Sc2Pd2Ge3 (Cmcm, orthorhombic), (010)-oriented surface, 8.8 Å thick film by DFT (PBEsol) -> surface energy per unit area 1.04 J m-2